Simulation summary

1. rhombohedral Al<sub>2</sub>GaNi<sub>4</sub>Y (11-20) (No. 166), 6.0-Å-thick slab: r2SCAN mean distance to the nearest neighbour 2.432 Å, distance between the film's outermost nuclei 4.434 Å, shortest distance between two atoms 2.314 Å
2. orthorhombic NiCa<sub>2</sub> (001) (No. 63), 4.0-Å-thick slab: PBEsol mean distance to the nearest neighbour 2.490 Å, distance between the film's outermost nuclei 2.905 Å, shortest distance between two atoms 2.191 Å
3. monoclinic In<sub>6</sub>TeS<sub>3</sub>Se<sub>2</sub> (No. 8), two-dimensional crystal, 2 layers thick: r2SCAN+D3(BJ) mean distance to the nearest neighbour 2.583 Å, height between the outermost atoms 14.13 Å, mean spacing of the layers 8.475 Å
4. hexagonal tungsten ditelluride (No. 187), two-dimensional crystal, 1 layer thick: r2SCAN+rVV10 mean distance to the nearest neighbour 2.721 Å, height between the outermost atoms 3.596 Å, lattice constant a 3.538 Å
5. tetragonal IrZrBa (100) (No. 129), 9.3-Å-thick slab: r2SCAN mean distance to the nearest neighbour 2.774 Å, distance between the film's outermost nuclei 7.304 Å, shortest distance between two atoms 2.514 Å
6. Sc3CuZn3Si2 (P-62m), (10-10) surface, 5.5 Å film: r2SCAN mean distance to the nearest neighbour 2.575 Å, distance between the film's outermost nuclei 4.474 Å, shortest distance between two atoms 2.516 Å
7. tetragonal Ag<sub>2</sub>Pt<sub>3</sub> (110) (No. 139), 7.8-Å-thick slab: r2SCAN mean distance to the nearest neighbour 2.752 Å, distance between the film's outermost nuclei 6.209 Å, shortest distance between two atoms 2.678 Å
8. monoclinic Al<sub>3</sub>Ag<sub>3</sub>Co<sub>2</sub> (010) (No. 8), 5.7-Å-thick slab: PBEsol mean distance to the nearest neighbour 2.445 Å, distance between the film's outermost nuclei 6.187 Å, shortest distance between two atoms 2.264 Å
9. trigonal MnSeF (No. 156), two-dimensional crystal, 2 layers thick: r2SCAN+rVV10 mean distance to the nearest neighbour 2.277 Å, height between the outermost atoms 7.888 Å, mean spacing of the layers 5.351 Å
10. tetragonal Al<sub>5</sub>Co<sub>4</sub>V (101) (No. 123), 8.3-Å-thick slab: PBEsol mean distance to the nearest neighbour 2.421 Å, distance between the film's outermost nuclei 7.820 Å, shortest distance between two atoms 2.360 Å
11. Co2Ni3Cu2 (I4mm), (100) surface, 4.9 Å film: PBEsol mean distance to the nearest neighbour 2.373 Å, distance between the film's outermost nuclei 4.207 Å, shortest distance between two atoms 2.287 Å
12. tetragonal Ni<sub>4</sub>ScAs<sub>2</sub> (001) (No. 136), 7.4-Å-thick slab: r2SCAN mean distance to the nearest neighbour 2.370 Å, distance between the film's outermost nuclei 5.913 Å, shortest distance between two atoms 2.278 Å